Calculated properties

Compound; Space group; System; Theory; Remark; Result
beta-trisilicon tetranitride; -; Si-site Pt; r2SCAN meta-GGA; this charge state isn't settled; "Bader charge of the Pt atom (defect charge 0) 1.07 e; Bader charge of the Pt atom (defect charge -1) 0.88 e; Bader charge of the Pt atom (defect charge -2) 0.53 e"
bulk CuCl2; C2/m; etch reaction CuCl2(s) + PMe3(g) → CuCl2(PMe3)(g); rev-vdW-DF2//r²SCAN+rVV10; only r2SCAN+rVV10 has a lab check's verdict; overall reaction energy per atom removed -0.12 eV
transition state in the aqueous cleavage of the Si-O bond of Si(CH3)3-OSiH3 (a cluster model of a low-k organosilicate) by H2SO4; -; "3 further explicit waters, etchant at 1 mol/L, its parts already together, direct path with no adduct; at this point: Si-O forms, Si-O breaks and 2 H transfers"; ωB97M-V/SMD//B3LYP-D4; -; "Si-O Wiberg bond order (bond to the leaving group) 0.35; intrinsic atomic orbital charge on the central Si 1.49 e; intrinsic atomic orbital charge on the leaving O -0.84 e; Si-O Wiberg bond order (forming bond) 0.28"
Ni2Al3; P-3m1; H migration by the interstitial mechanism, no tunneling, in the fastest direction, nearly isotropic; r²SCAN+rVV10 + harmonic transition-state theory on rescaled r²SCAN geometries and vibrations; not checked against measurements; "log10 of the diffusivity in m²/s (100 °C) -14.5; log10 of the diffusivity in m²/s (400 °C) -10.7; log10 of the diffusivity in m²/s (800 °C) -8.9; activation energy of diffusion (Arrhenius slope at 400 °C) 0.63 eV; log10 of the diffusion prefactor D0 in m²/s (400 °C) -6.0"
h-boron nitride; P6_3/mmc; B-site C, at the measured lattice, charge 0, spin 1/2, about C3v symmetry, nucleus: C with 3 N at 1.41 Å, part of the defect and with the most spin; r²SCAN on HSE06 geometries; -; net spin on the atom (in its Voronoi cell) 0.566 electrons
aqueous [Au(CH3N5)(OH)(H2O)2]²⁺ ion; -; "square planar, singlet, ligand bound by 1 ring N, protonated at ring N; ligand, in any protonation state: 5-aminotetrazolate"; B3LYP-D4/C-PCM with 12 explicit outer waters; -; "mean bond length from Au to the ligand's ring N 2.007 Å; mean bond length from Au to hydroxide 1.971 Å; mean bond length from Au to water 2.015 Å; number of hydrogen bonds donated to the outer waters 6; number of hydrogen bonds accepted from the outer waters 1"
amorphous InGaZnO_x (In/Ga/Zn molar ratio 3/1/2); -; "Ga atom (bonded to 5 O; 2.79 Å from the defect) at interstitial H (charge +1; as a hydroxyl; nearest metals Zn at 2.2 Å, Ga at 2.5 Å, Ga at 2.8 Å, Zn at 2.8 Å and In at 3.0 Å)"; r2SCAN meta-GGA; "such values missed their lab check; a learned potential made the glass"; "quadrupole coupling C_Q of ⁷¹Ga -16.2 MHz; field-gradient asymmetry η 0.27"
rutile tin(IV) oxide; -; Sn-site Al, under the most favourable growth conditions for the dopant, Δμ_Al = -6.62 eV and Δμ_Sn = -3.41 eV relative to the elemental phases; r²SCAN with HSE06 band edges; not checked against measurements; "formation energy with Fermi level at valence band top (charge +1) 2.17 eV; formation energy with Fermi level at valence band top (charge 0) 2.19 eV; formation energy with Fermi level at valence band top (charge -1) 3.32 eV; formation energy with Fermi level in mid gap 1.89 eV"
otherwise H-covered Si(110); -; reaction SiH3Cl(g) → SiH3* + Cl* (dissociative adsorption) at two top atoms that surface each other across a trough (bare Si and bare Si), 1.25 nm² cell; transition-state theory on HSE06-D3(BJ)//r²SCAN+rVV10; r2SCAN+rVV10 missed its lab check on barriers; "log10 of the rate of crossing the barrier in s⁻¹ (from the gas at 1 Torr, per free site, 400 °C) 1.5; log10 of the rate of crossing the barrier in s⁻¹ (from the gas at 1 Torr, per free site, 600 °C) 1.9; log10 of the rate of crossing the barrier in s⁻¹ (from the gas at 1 Torr, per free site, 800 °C) 2.1; log10 of the rate of crossing the barrier in s⁻¹ (from the gas at 1 Torr, per free site, 1000 °C) 2.4; log10 of the rate constant of crossing the barrier in s⁻¹ (from the adsorbed state, 400 °C) 8.7; log10 of the rate constant of crossing the barrier in s⁻¹ (from the adsorbed state, 600 °C) 9.5"
reaction 3/2 [RhCl(CO)2]2(g) + 11/2 SiH3N(CH3)2(g) → Rh3Si4(s) + 11/2 CH3NCH2(g) + 3/2 SiCl2(g) + 6 CO(g) + 11 H2(g); -; -; CCSD(T) with measured sublimation enthalpies and rev-vdW-DF2's formation energy of the solid; -; reaction enthalpy at 298 K 4.08 eV
grain-boundary C in fcc Cu (Σ13 symmetric tilt, plane (431), axis [-111]); -; interstitial solute, N/A = 3.07 nm⁻²; r2SCAN meta-GGA; the solute changed the boundary's structure; "shortest C-Cu distance 2.00 Å; Bader charge of the C solute -1.01 e; expansion normal to the boundary, relative to the clean one 0.09 Å"
elementary step *IrCl(CO)3 + *AlH3 → *Ir(CO)3 + *AlH3Cl on the Ir(111) surface; -; -; optB88-vdW//rev-vdW-DF2; "this method puts whole depositions too far uphill; a bond is so stretched that an adsorbate may be little more than its pieces"; reaction energy (each species adsorbed separately) -1.19 eV
low quartz (silicon(IV) oxide); -; defect pair of an O vacancy defect and Si-site Hf, charge +1, spin 1/2, about C1 symmetry, nucleus: Hf with 3 O at 1.88 Å, part of the defect, 3.02 Å from the atom with the most spin; PBEsol on HSE06 geometries; this charge is never the stable one; net spin on the atom (in its Voronoi cell) 0.284 electrons
amorphous ternary oxide containing indium and gallium in a mole ratio of 3 to 1; -; "O atom (bonded to 1 In and 2 Ga; 3.06 Å from the defect) at an O vacancy holding one H (charge +1; as H on metal; the missing O was bonded to 1 In and 2 Ga; nearest metals Ga at 1.8 Å, Ga at 2.2 Å, In at 2.3 Å, In at 3.2 Å and Ga at 3.2 Å)"; LAK on r²SCAN geometries; "such values missed their lab check; a learned potential made the glass; the sign means little, as η is near 1"; quadrupole coupling C_Q of ¹⁷O -4.08 MHz
pristine anatase TiO2(101); -; ordered monolayer of the phosphonic acid C11H25O3P (R-PO(OH)2 → RPO3H* + H*, R = undecyl, H* on a surface anion), molecular coverage 3.45 nm⁻², 2 per periodic cell; optB88-vdW on rev-vdW-DF2 geometries; "this kind of calculation missed its lab check; such changes were mostly too negative"; change in work function on coating (the step in the vacuum level, with no band bending) -1.35 eV
IGZO; R3m; Ga-site Hf; r2SCAN meta-GGA; -; Bader charge of the Hf atom (defect charge +1) 2.64 e